Computed values

[PET-OMAD-S (machine-learned potential)] InAl3Ga2N6 in Cm: energy of mixing from InGa5N6 and InAl5N6 in the P31m structure = -7.365 meV/atom